Calculated properties

Q: What does DFT (LDA) give for H2Al2TeSeO10 [C2] (remark: doubtful: it includes the strain energy of another functional's geometry)?
A: The formation enthalpy is -1.76 eV per atom.

Q: What does DFT (PBEsol) give for Ga3Al2BAs6 [C2]?
A: The formation enthalpy is -0.24 eV per atom.

Q: What does MACE-MPA-0+D3(BJ) (machine-learned potential) give for monoclinic K2HgCl4 [C2/m]?
A: The formation enthalpy is -1.59 eV per atom.

Q: What does DFT (PBEsol) give for tetragonal Fe5Ir [P4/mmm]?
A: The formation enthalpy is 0.01 eV per atom.

Q: What does hybrid DFT (HSE06) give for La2Pd2Cu [Immm] (remark: doubtful: it includes the strain energy of another functional's geometry)?
A: The formation enthalpy is -0.71 eV per atom.

Q: What does r2SCAN-L give for monoclinic TiAl5 [C2/m] (remark: doubtful: it includes the strain energy of another functional's geometry)?
A: The formation enthalpy is -0.15 eV per atom.

Task: estimate the hybrid DFT (HSE06) result for monoclinic Pt2AgB [P21/m] (remark: doubtful: it includes the strain energy of another functional's geometry).
Answer: formation enthalpy -0.27 eV per atom

Q: What does DFT (r2SCAN) give for tetragonal SrPdAgSi2 [I-4m2]?
A: The formation enthalpy is -0.51 eV per atom.

Task: estimate the vdW-DF-C09 result for tetragonal Li2AgAsS4 [I-42m].
Answer: formation enthalpy -0.64 eV per atom

Task: estimate the MACE-MPA-0 (machine-learned potential) result for tetragonal Pd4Cu5 [I4/mmm].
Answer: formation enthalpy -0.09 eV per atom

Q: What does hybrid DFT (HSE06) give for tetragonal Zr2Co2Au [P4/mbm] (remark: doubtful: it includes the strain energy of another functional's geometry)?
A: The formation enthalpy is -0.18 eV per atom.

Q: What does PET-OMat-S (machine-learned potential) give for Ir4Pd5 [I4/mmm]?
A: The formation enthalpy is 0.12 eV per atom.

Q: What does SG4 give for MgSc2In [Pmmm] (remark: doubtful: it includes the strain energy of another functional's geometry)?
A: The formation enthalpy is -0.29 eV per atom.

Task: estimate the rev-vdW-DF2 result for a sheet of BiSb3S2Te4 [Pm] (1 layer).
Answer: formation enthalpy -0.14 eV per atom

Task: estimate the MACE-MPA-0 (machine-learned potential) result for ε-Au3In.
Answer: formation enthalpy -0.13 eV per atom

Task: estimate the MACE-MPA-0 (machine-learned potential) result for tetragonal YRhPO [P4/nmm].
Answer: formation enthalpy -2.11 eV per atom